Calculations on NbGaCa₄O₈ (#14) with DFT (r2SCAN) yield a field gradient Vzz (Ga) of 4.33 ×10²¹ V/m², a field gradient's asymmetry (Ga) of 0.80, a quadrupole coupling size (Ga) of 17.9 MHz, a highest NQR line (Ga) of 9.86 MHz, a field gradient Vzz (Nb) of 3.28 ×10²¹ V/m² and a field gradient's asymmetry (Nb) of 0.83.

Calculations on La2Cr3O12 (Fddd) with DFT (r2SCAN) yield a distance to the next valence band of 0.00 eV.

With DFT (r2SCAN), we obtain for Ir₄La₈Ba (#12) a mean Bader charge (Ba) of 0.44 e, a mean Bader charge (La) of 1.04 e and a mean Bader charge (Ir) of -2.18 e.

With r²SCAN+U, we obtain for trigonal weberite GaMnNa₂F₇ an energy above hull of 15 meV/atom and a density of 3.56 g/cm³.

Calculations on Cd6PdO8 (Fm-3m) with DFT (r2SCAN) yield a field gradient Vzz (Cd) of 6.19 ×10²¹ V/m², a field gradient's asymmetry (Cd) of 0.49 and a field gradient Vzz (Pd) of 0.00 ×10²¹ V/m².

Calculations on Ca2Co2GaC (Immm) with DFT (r2SCAN) yield an elastic constant (C44) of 14.0 GPa, an elastic constant (C55) of 28.5 GPa and an elastic constant (C66) of 48.8 GPa.

With r²SCAN+U, we obtain for VCs₂H₄F₁₀ (#14) a formation energy of -2.49 eV/atom.

With DFT (r2SCAN), we obtain for SnMnNb₆ (#200) a states at the Fermi level of 0.90 per eV per atom.

With r²SCAN+rVV10, we obtain for C5H4O3N2 (Cmc21) a mean Bader basin volume (C) of 7.1 Å³, a mean Bader basin volume (H) of 3.7 Å³, a mean Bader basin volume (O) of 16.8 Å³ and a mean Bader basin volume (N) of 12.7 Å³.

Calculations on ZnIr₂Mg₂ (#71) with DFT (r2SCAN) yield a log moment slope with log volume of 1.28 and a hydrostatic bulk modulus of 114 GPa.

With DFT (r2SCAN), we obtain for ordered Hf₀.₅Ti₀.₅CoIrAl (#115) a magnetic moment of 0.00 μB/atom.

With DFT (r2SCAN), we obtain for SrCu4Sn12 (Im-3) a calculated band gap of 0.00 eV.

Calculations on CePbTl₂S₄ (#10) with r²SCAN+rVV10 yield a formation energy of -1.11 eV/atom.

Calculations on Ba3ScB9O18 (P63/m) with r²SCAN shifted to the HSE06 gap yield a refractive index at 589 nm (across c) of 1.71 and a refractive index at 589 nm (along c) of 1.63.

Calculations on Ag₅LaTe₄ (#71) with hybrid DFT (HSE06) yield a calculated band gap of 0.64 eV.

Calculations on RhTl₃O₃ (#11) with r²SCAN+rVV10 yield a nearest neighbours (Rh–O) of 2.06 Å and a nearest neighbours (Tl–O) of 2.34 Å.